DFT results

formula; symmetry; method; remark; formation energy [eV/atom]
Pd3AuZn; C2/c; optPBE-vdW; doubtful: it includes the strain energy of another functional's geometry; -0.26
Fe5RhNi2; I4/mmm; MACE-MPA-0 (machine-learned potential); -; 0.01
SnHgSe2; P3m1; PET-OMAD-S (machine-learned potential); doubtful: it includes the strain energy of another functional's geometry; -0.15
tetragonal WRu3IrSi5; P4mm; MACE-MPA-0 (machine-learned potential); -; -0.43
trigonal AgScS2; P3m1; PBEsol; -; -1.26
rhombohedral Cr2ZnC; R-3m; HSE06; doubtful: it includes the strain energy of another functional's geometry; 0.55
PtBiS; P213; PET-MAD-S 1.6 (machine-learned potential); -; -0.38
tetragonal MgAg2SnS4; I-42m; PBEsol; -; -0.54
trigonal Ge3Si4C5; P3m1; OFR2; doubtful: it includes the strain energy of another functional's geometry; 0.61
monoclinic La4SbP2Te; P2/m; r²SCAN; -; -1.80
Pd2Co3Pt2Ni; I-4m2; HSE06; doubtful: it includes the strain energy of another functional's geometry; -0.32
monoclinic Nb2WAl12; Cm; PBEsol; -; -0.18
MgLi2GeSe4; I-42m; PBEsol; -; -0.87
rhombohedral AgCo2Sn4; R-3m; PET-OMat-S (machine-learned potential); -; -0.04
Ni5In2; Cccm; PET-OMat-S (machine-learned potential); -; -0.08
orthorhombic CuPt2IrAl4; Cmmm; LDA; doubtful: it includes the strain energy of another functional's geometry; -0.76
orthorhombic Zr3SnSi; Cmmm; PBEsol; -; -0.76
monoclinic ordered Mo0.5W0.5Al3; C2/m; PBEsol; -; -0.18
tetragonal Ru3Ni2Cu; P4mm; PET-OMat-S (machine-learned potential); -; 0.18
Pb5Se4Te; R3m; BEEF-vdW; doubtful: it includes the strain energy of another functional's geometry; -0.43
tetragonal Ru4Rh; I4/m; r²SCAN; -; 0.08
Ag2Zn2AlGaS6; P1; r²SCAN; -; -0.84
tetragonal BePb3S4; I-42m; AM05; -; -0.36
trigonal ordered Mg0.5Cd0.5S; P3m1; HSE06; -; -1.14